Computed values

1. rhombohedral potassium hydrosulfide (R3m, No. 160): r²SCAN+rVV10 net spin moment 0.00 μB per atom
2. orthorhombic lanthanum borate (Pnma, No. 62): r2SCAN net spin moment 0.00 μB per atom
3. tetragonal ThHS (P4/nmm, No. 129): PBEsol net spin moment 0.00 μB per atom
4. cubic K3Cu3Sb2 (I-43m, No. 217): r²SCAN+rVV10 net spin moment 0.00 μB per atom
5. LuB6 (Pm-3m): r2SCAN net spin moment 0.00 μB per atom
6. tetragonal CsNaMoSe4 (I-4, No. 82): r²SCAN+rVV10 net spin moment 0.00 μB per atom
7. rhombohedral Ca2AgAl3 (R-3m, No. 166): r2SCAN net spin moment 0.00 μB per atom
8. rhombohedral Rb2K2ZnSb2 (R-3m, No. 166): r²SCAN+rVV10 net spin moment 0.00 μB per atom
9. trigonal Th2(CN2)N2 (P-3m1, No. 164): r2SCAN net spin moment 0.00 μB per atom
10. tetragonal KCu2Si2 (I4/mmm, No. 139): r2SCAN net spin moment 0.00 μB per atom
11. ZrI2 (Pmn21): r²SCAN+rVV10 net spin moment 0.00 μB per atom
12. orthorhombic LiCu2B (Cmcm, No. 63): r²SCAN+rVV10 net spin moment 0.00 μB per atom